DFT results

r²SCAN+U+rVV10 gives triclinic Fe19Si12O48 (#2) a bulk modulus of 136 GPa.
DFT (r2SCAN) predicts that CaFe2O4-type NaTi2O4 has a bulk modulus of 158 GPa.
DFT (r2SCAN) gives tetragonal LiAgO (#139) a bulk modulus of 73 GPa.
DFT (r2SCAN) gives ilmenite-type lithium metaniobate a bulk modulus of 91 GPa. In experiments on LiNbO3 (R3c), the bulk modulus is 112 GPa.
DFT (r2SCAN) predicts that clinokurchatovite (CaMgB2O5) has a bulk modulus of 111 GPa.
DFT (r2SCAN) predicts that orthorhombic ScAsTe (#62) has a bulk modulus of 73 GPa.
DFT (r2SCAN) gives Ba2H3I (P-3m1) a bulk modulus of 29 GPa.
DFT (r2SCAN) predicts that orthorhombic titanium diphosphide (TiP2) (#62) has a bulk modulus of 137 GPa.